First-principles data

underdense amorphous InGaZnO4 of density 4.75 g/cm³, Zn atom (bonded to 4 O at 1.93 to 2.17 Å), undefected host, quenched structure no. 1 / r2SCAN (remark: such values missed their lab check; a learned potential made the glass) / quadrupole coupling C_Q of ⁶⁷Zn: 48.1 MHz / field-gradient asymmetry η: 0.27